Calculated properties

[r²SCAN+rVV10] PdCuBrCl₃ (space group #55): compression modulus = 21 GPa
[r²SCAN] ZnMgBaS₃ (space group #31): compression modulus = 49 GPa
[r²SCAN+U] FeCaSb₄O₁₂ (space group #2): compression modulus = 121 GPa
[r²SCAN] Ru₇Ti₄As₆ (space group #229): compression modulus = 209 GPa
[r²SCAN] Mo₃CdSe₄ (space group #2): compression modulus = 62 GPa
[r²SCAN] alpha-MoSi2 (space group I4/mmm): compression modulus = 220 GPa; vs expt.: bulk modulus = 188.7 GPa (tetragonal, 298 K, about 95% dense, 5.966 g/cc)
[r²SCAN] CoLi₂Si₃ (space group #194): compression modulus = 106 GPa
[r²SCAN] BP₃O₆N₂ (space group #1): compression modulus = 61 GPa
[r²SCAN] Bi₃La₁₉Sr₅S₂₉ (space group #1): compression modulus = 64 GPa
[r²SCAN] Rb₅Ge₂H₄ (space group #2): compression modulus = 5 GPa
[r²SCAN] Pd₃MgO₇ (space group #148): compression modulus = 96 GPa
[r²SCAN] CuIr₄Ti₄Li₃Si₄ (space group #215): compression modulus = 191 GPa
[r²SCAN+rVV10] ThCeBa₂As₄ (space group #74): compression modulus = 61 GPa
[r²SCAN] Ti2V2W2Zn (space group I4/mmm): compression modulus = 177 GPa
[r²SCAN] GaBeNS (space group #160): compression modulus = 139 GPa
[r²SCAN] WRb₂O₂F₄ (space group #8): compression modulus = 29 GPa
[r²SCAN+rVV10] Pt₃S₂ (space group #166): compression modulus = 41 GPa
[r²SCAN+rVV10] ScTe₃ (space group #63): compression modulus = 48 GPa
[r²SCAN] Nb₄C₃N (space group #221): compression modulus = 316 GPa
[r²SCAN] Sr₂SiB₂O₇ (space group #113): compression modulus = 145 GPa
[r²SCAN+rVV10] BiPb₂In (space group #123): compression modulus = 47 GPa
[r²SCAN] zinc-blende magnesium sulfide: compression modulus = 60 GPa; vs expt.: MgS (Fm-3m): bulk modulus = 78.9 GPa
[r²SCAN+rVV10] BiY₄RbTe₄ (space group #160): compression modulus = 47 GPa
[r²SCAN] Al₃PtCo₂ (space group #164): compression modulus = 179 GPa